Computed values

Task: estimate the r2SCAN result for a single Co atom inserted into an amorphous SiN:H network with 20 at.% H (total cell charge +3, mean over cells of the lowest-energy site) (remark: this method missed its lab check; the glass is a bond-switching model; charge or spin leaves the guest in some cells; an electronic state is unsure).
Answer: nearest-neighbour distance from Co 1.85 Å

Q: What does r2SCAN give for an Co atom inserted into amorphous SiOCN containing 11% H (total cell charge +2, mean over cells of the lowest-energy site) (remark: this method missed its lab check; the glass is a bond-switching model)?
A: The nearest-neighbour distance from Co is 2.00 Å.

Q: What does r2SCAN give for interstitial Co in amorphous Al$_2$O$_3$ (total cell charge -1, mean over cells of the lowest-energy site) (remark: this method missed its lab check; a learned potential made the glass)?
A: The nearest-neighbour distance from Co is 2.03 Å.

Q: What does r2SCAN give for interstitial Co at the Lomer edge dislocation in Ge in Fd-3m (Burgers vector 1/2⟨110⟩, line along ⟨110⟩, glide plane (001), core structure: 5/7 ring, one defect per 16.1 Å of line) (remark: the crystal between the cell's cores is strongly sheared)?
A: The nearest-neighbour distance of Co in the bulk, charge state +1 is 2.52 Å, the Löwdin charge of Co in the bulk, charge state +1 is 0.80 e and the local magnetic moment of Co in the bulk host, charge state +1 (Hirshfeld partitioning) is 1.75 Bohr magnetons.